Calculated properties

- Cl on the Co site at the coincidence interface between CoAl(110) and Si-terminated 3C-SiC(111), 1 solute per 0.90 nm², 8:11 surface unit cell match, twist angle 12.4°, SiC strain 3.1% and -3.3%: GGA-PBEsol (remark: not checked against measurements; an idealized interface, with no sites tried inside the SiC; the host has moments that may be an artifact; the interface was relaxed in a higher electronic state; the solute relaxes over 1 Å off that site) segregation energy from a substitutional site in bulk CoAl (negative if bound) (most stable site) -2.95 eV